{"formula": "non-crystalline SiO₂ with free OH, rearranged, then with added HCl at an areal density of 0.7 nm⁻²", "case": "recoil ejection of Cl from the surface, PKA: Cl with 1 Cl–Si bond to the surface, depth from topmost atom: 0.33 Å, E_PKA = 6.906 eV, direction: outward normal, cell: 1.45 nm², temperature: 0 K, one trajectory", "xc": "r²SCAN molecular dynamics", "remark": "a learned potential made the glass", "atomic-sphere magnetic moment of the Cl at t = 8.74 fs [Bohr magnetons]": 0.00, "atomic-sphere magnetic moment of the Cl at t = 17.74 fs [Bohr magnetons]": 0.00, "atomic-sphere magnetic moment of the Cl at t = 29.74 fs [Bohr magnetons]": 0.00, "atomic-sphere magnetic moment of the Cl at t = 41.74 fs [Bohr magnetons]": 0.00, "atomic-sphere magnetic moment of the Cl at t = 59.74 fs [Bohr magnetons]": 0.42, "atomic-sphere magnetic moment of the Cl at t = 80.74 fs [Bohr magnetons]": 0.45}